At the hybrid DFT (HSE06) level, triclinic Zn2SnSiSbAs3 [P1, triclinic] shows a computed smallest direct gap of 1.020 eV and a hole mass (harmonic mean over directions) of 0.141 m_e.